DFT results

| crystal | functional | remark | result |
|---|---|---|---|
| monolayer Bi2Se3 stacked on monolayer HfSeS | r2SCAN+rVV10 with HSE06 band edges | this method failed a lab check: barrier for holes | VBO (HfSeS relative to Bi2Se3) 0.198 eV |
| monolayer CdBr2 stacked on monolayer In2Se3-oct | r2SCAN+rVV10 with HSE06 band edges | this method failed a lab check: barrier for holes | VBO (In2Se3-oct relative to CdBr2) 1.01 eV |
| monolayer SbI3 stacked on monolayer PtSeTe | r2SCAN+rVV10 with HSE06 band edges | this method failed a lab check: barrier for holes | VBO (PtSeTe relative to SbI3) 1.59 eV |
| monolayer W0.5Mo0.5Se2 stacked on monolayer WTeSe | r2SCAN+rVV10 with HSE06 band edges | this method failed a lab check: barrier for holes | VBO (WTeSe relative to W0.5Mo0.5Se2) 0.0449 eV |
| WSi2N4 on HfNBr | r2SCAN+rVV10 with HSE06 band edges | this method failed a lab check: barrier for holes | VBO (HfNBr relative to WSi2N4) -1.33 eV |
| BiITe on PtSSe | r2SCAN+rVV10 with HSE06 band edges | this method failed a lab check: barrier for holes | VBO (PtSSe relative to BiITe) -0.183 eV |
| Mg(OH)2 on WSi2N4 | r2SCAN+rVV10 with HSE06 band edges | this method failed a lab check: barrier for holes | VBO (WSi2N4 relative to Mg(OH)2) -0.0749 eV |
| monolayer HfNI stacked on monolayer Bi2Te3 | r2SCAN+rVV10 with HSE06 band edges | this method failed a lab check: barrier for holes | VBO (Bi2Te3 relative to HfNI) -0.359 eV |
| monolayer BiOCl stacked on monolayer PdS2 | r2SCAN+rVV10 with HSE06 band edges | this method failed a lab check: barrier for holes | VBO (PdS2 relative to BiOCl) 2.00 eV |
| monolayer MoTeS stacked on monolayer HfS2 | r2SCAN+rVV10 with HSE06 band edges | this method failed a lab check: barrier for holes | VBO (HfS2 relative to MoTeS) -0.629 eV |
| monolayer MoSe2 stacked on monolayer ZrSSe | r2SCAN+rVV10 with HSE06 band edges | this method failed a lab check: barrier for holes | VBO (ZrSSe relative to MoSe2) -0.659 eV |
| CH on Mo0.75W0.25Se2 | r2SCAN+rVV10 with HSE06 band edges | this method failed a lab check: barrier for holes | VBO (Mo0.75W0.25Se2 relative to CH) -0.137 eV |